DFT results

With DFT (r2SCAN), we obtain for substitutional aluminum in diamond cubic Si [Fd3̄m] (most stable configuration of each charge state) a charge-state -1 relaxation volume, Fermi level pinned to the valence band edge of 5.4 Å3, a relaxation volume in charge state -1 with the Fermi level at the conduction band minimum of 8.2 Å3, a dE_f/dε_∥ ((001) biaxial strain, tension positive, charge state -1, E_F = E_VBM) of -41 meV/% and a slope of defect formation energy vs. tensile strain, uniaxial stress along [110], charge -1, Fermi level at the valence band edge of -19 meV/%.
Calculations on hydrogen interstitial close to the amorphous Al₂O₃/amorphous InGa₃Zn₂O₈ interface (host a-InGa₃Zn₂O₈, depth from interface 1: 0.6 Å, bonded neighbors: 1 O at q = +1, 1 Ga and 1 Zn at q = -1) with hybrid DFT (HSE06) (remark: one site in one model; one charge is only metastable; its depth differs with its charge; this method missed its lab check) yield a defect level (+1/-1) above E_V of a-InGa₃Zn₂O₈ of 3.92 eV, an E_c − E(+1/-1), amorphous InGa₃Zn₂O₈ of -1.06 eV, a defect level (+1/-1) above E_V of a-Al₂O₃ of 3.66 eV and an E_c − E(+1/-1), amorphous Al₂O₃ of 1.78 eV.
With RPBE//r2SCAN+rVV10, we obtain for the reaction Si* + F* + Al(CH3)3(g) → Si(CH3)* + AlF(CH3)2(g) at a top Si atom (originally bonded to 3 O and 1 F) on α-cristobalite SiO₂(101) slab with a surface concentration of 4.9 F atoms per nm² (1.63 nm² surface cell) (remark: not checked against measurements) a reaction energy of the ligand's uptake of -0.71 eV.
Calculations on the aqueous oxidation of the Si-H bond of Si(SiH3)3-H (a cluster model of silicon) by ClO⁻ (3 further explicit waters, etchant at 1 mol/L, an alternative to the lowest path found, one-step oxidation) with LC-ωPBE-D3(BJ)/SMD//B3LYP-D4 (remark: this method missed its lab check) yield a free energy of activation ΔG_act (25 °C, max. rise from reactants or any prior minimum) of 132.2 kJ/mol.